Q: What does r²SCAN+rVV10 give for an F atom (bonded to Al of the surface; the lower in binding energy of 2 such) of reacted MoF6 (split into F4Mo (on Al and N) and 2 × F (on Al)) on clean AlN(101̄0) (coverage 1.08 per nm²) (remark: other products may be lower)?
A: The interatomic distance of the F-Al bond (adsorbate to substrate) is 1.66 Å and the height h above the top non-H atom of the adsorbate-free slab is 1.7 Å.